Within r2SCAN+U with independent particles and r2SCAN+U's gap, Li2CrVO4 (C2/m, monoclinic) (gap: own, wavelength: 589, thickness: 500) is found to have an IPA optical dielectric constant of 5.07.

MgNiO2 (R-3m) was studied in r2SCAN, where its ΔEf equals -2.06 eV per atom.

BaSrHf2O6 (I-42m, tetragonal) was studied in PBE, where its total magnetic moment per atom equals 0.00 μ_B/atom.

Within DD-r2SCANH with spin-orbit coupling, SrPa2O6 (P-3m1) is found to have a calculated Eg of 5.39 eV.

LiSbS2 (C2/m, monoclinic) was studied in r2SCAN, where its ρ equals 3.56 g/cm^3, its energy relative to the most stable decomposition products equals 8 meV per atom and its cohesive energy Ec equals 3.29 eV per atom.

K3PbF7 (Cm, monoclinic) was studied in HSE06, where its calculated min. direct gap equals 5.09 eV.

Ca2ZnN2 (I4/mmm, tetragonal) was studied in an optimally tuned hybrid (PBE-based), where its tuned percentage of short-range HF exchange equals 16.2 % and its quadratic spread of the Wannier function used to tune the functional equals 1.94 Å².

Within DD-RSH-CAM with spin-orbit coupling, Rb2PbCl6 (Fm-3m) is found to have a calculated lowest direct band-to-band transition energy minus band gap in DD-RSH-CAM of 0.00 eV.